Task: estimate the HSE06 result for Ba<sub>3</sub>LaC<sub>4</sub> (I4/mmm).
Answer: computed band gap 0.00 eV

Q: What does HSEsol give for Ti<sub>4</sub>N<sub>3</sub> (Cmmm) ([010] axis strained by -2.25%, remaining dimensions unchanged)?
A: The computed band gap is 0.00 eV.

Q: What does TASK give for FeAsS (P2<sub>1</sub>/c) (at a pressure of 4.5 GPa)?
A: The computed band gap is 0.88 eV.
In experiments on FeAsS (P21/c) at ambient pressure, the band gap is 0.78 eV.

Task: estimate the r2SCANh result for Tl<sub>2</sub>PbBr<sub>2</sub>I<sub>2</sub> (C2/m).
Answer: computed band gap 2.91 eV

Q: What does TASK give for Ca<sub>3</sub>PbF<sub>8</sub> (Pm-3m) ((001)-plane biaxial strain: +0.8%)?
A: The computed band gap is 7.22 eV.

Task: estimate the TASK result for B2NP (Pmn21).
Answer: computed band gap 0.42 eV

Task: estimate the HSE06 result for RbLiZnSe<sub>2</sub> (I-4m2).
Answer: computed band gap 2.94 eV

Q: What does LDA give for Cs<sub>2</sub>TeO<sub>4</sub> (I-42m)?
A: The computed band gap is 3.06 eV.